Calculated properties

We ran B3LYP-D4/C-PCM with no outer waters on [Co(H2P2O7)(H2O)4] in aqueous solution (octahedral, quartet, ligand bound by 2 phosphoryl O, protonated at phosphoryl O ×2; ligand, in any protonation state: pyrophosphate) and found that its shortest bond length from Co to the ligand's phosphoryl O is 2.091 Å, its longest bond length from Co to the ligand's phosphoryl O is 2.101 Å, its shortest Co–OH2 bond length is 2.120 Å and its d_max(Co–OH2) is 2.153 Å.